Simulation summary

hydroxylated α-cristobalite SiO₂(101) (single silanols, 4.9 OH/nm²), band of the Si-O stretch of O bonded to Hf and Si (mixed with the Hf-O stretch of O bonded to Hf and Si; one mode per cell) at the reacting site after the step O-HfCl3* + H2 → O-HfHCl2* + HCl (earlier: HfCl4 binds at O-H and loses Cl as HCl), slab model with a cell area of 1.6 nm² / rev-vdW-DF2 (remark: such values missed their lab check in r2SCAN+rVV10; the product may have lower forms) / harmonic wavenumber 997 cm-1